Computed values

With ωB97M-V//ωB97X-D3(BJ), we obtain for gaseous HfCpBr3 (name: tribromo(cyclopentadienyl)hafnium) a C 2p contribution to the hole orbital after ionisation without geometry relaxation of 56 %, a Br 4p contribution to the hole orbital after ionisation without geometry relaxation of 39 % and a √⟨r²⟩ of the orbital emptied upon vertical ionization of 2.5 Å.

Calculations on the reaction F(g) → F(surface) on initially bare Al(110), after adsorbing 13.3 F per nm² (0.90 nm² cell) with RPBE//r2SCAN+rVV10 (remark: r2SCAN+rVV10 missed its lab check; a rebuilt layer, which a real surface needn't reach) yield a mean energy of reaction for building up this coverage from zero of -5.23 eV.

With optB88-vdW//r2SCAN+rVV10, we obtain for the reaction [C6H17N2Si]* + MoCp2H2 → H* + [C6H17N2Si]MoH(C5H5)2* (MoCp2H2 = bis(cyclopentadienyl)dihydridomolybdenum) at a full inhibitor layer of bis(dimethylamino)dimethylsilane (bound by SiMe2(NMe2)2 → SiC6H17N2* + ½ H2; 2.0 per nm²) on clean (110) surface of molybdenum (1.54 nm² supercell) (remark: not checked against measurements; a structure isn't fully relaxed; from a constrained structure, not a true saddle; other bonds change too) a ΔE‡ relative to the separated reactants of 2.12 eV and an activation barrier from the adsorbed state of 2.96 eV.

Calculations on an O atom (bonded to 3 Ga at 1.88 to 2.02 Å) in amorphous indium gallium zinc oxide with an atomic ratio of In:Ga:Zn = 1:4:1 (no defects, quench #1) with r2SCAN with semicore states (remark: such values missed their lab check; a learned potential made the glass) yield a ¹⁷O C_Q of 4.51 MHz.